Computed values

When tetragonal TaNi4P2 [P42/mnm] is calculated with r²SCAN+rVV10, the energy of formation is -0.62 eV per atom.

When the orthorhombic CaO3(211) surface [Aea2] is calculated with r2SCAN meta-GGA (remark: may be polar), the surface energy is 1.04 J/m².

We ran r2SCAN meta-GGA on rhombohedral Ca3SnTe4 [R-3m] (temperature: 300) and found that its lattice thermal conductivity in its best direction at 300 K by the Boltzmann equation in r2SCAN is 2.14 W/(m K), its mean lattice thermal conductivity with one isotope of each element at 300 K by the Boltzmann equation in r2SCAN is 2.11 W/(m K), its share of the heat-carrying phonons' scattering that is by four-phonon collisions at 300 K by the Boltzmann equation in r2SCAN is 21.8 %, its free path beyond which half of the heat is carried at 300 K by the Boltzmann equation in r2SCAN is 14.6 nm, its lattice thermal conductivity along a at 300 K by the Boltzmann equation in r2SCAN is 2.14 W/(m K) and its lattice thermal conductivity along b at 300 K by the Boltzmann equation in r2SCAN is 2.14 W/(m K).

When rhombohedral Li2Ta4O11 [R-3c] is calculated with r²SCANh, the net moment is 0.00 μB per atom.

We ran r2SCAN meta-GGA on Cd5Te4S [P3m1] and found that its electronic permittivity by r2SCAN is 7.08.

We ran r2SCAN meta-GGA on filled β-Mn-type Mo3Re2C and found that its shear modulus is 47 GPa and its Young's modulus is 136 GPa.

When monoclinic KVO2(SO4) [P21/c] is calculated with r²SCAN+U, the theoretical band gap is 3.51 eV.

When tetragonal SrZnCl4 [I41/a] is calculated with r2SCAN meta-GGA, the volume is 25.4 Å³ per atom.